crystal & symmetry & method & result \\
\hline
KPtTeO6 & P312 & r2SCAN & magnetic moment at the Pt site 0.30 μ_B \\
Sr2RhPdZn & Imm2 & r2SCAN & plasma frequency 4.20 eV; square root of the mean-square Fermi velocity 6.66 ×10⁵ m/s; product of electrical resistivity ρ and carrier mean free path λ 19.1 ×10⁻¹⁶ Ω m²; lowest Drude plasma frequency 3.44 eV; maximum plasma energy ħω_p 4.67 eV; ρλ along the most favorable axis 15.6 ×10⁻¹⁶ Ω m² \\
K$_{3}$Al$_{2}$H$_{9}$ & P6$_{3}$/mmc, #194 & r2SCAN & average QTAIM atomic volume of K 21.1 Å³; average QTAIM atomic volume of Al 4.5 Å³; average QTAIM atomic volume of H 13.7 Å³ \\
Tl$_{3}$CmS$_{3}$ & P2$_{1}$/m, #11 & r²SCAN+rVV10 & mean atomic volume 29.2 Å³ per atom \\